Simulation summary

Within WC, a (001) film of CrO2 (about 7 Å thick) is found to have a work function φ of 5.90 eV. Within DFT-PBE, a neutral Sb-on-As antisite (site 2 of 2) in Al3AsSb2 (P3m1) (48-atom cell) is found to have an average outward breathing displacement of the defect's nearest neighbours of 0.127 Å and a maximum displacement of a host atom from its unrelaxed position of 0.173 Å.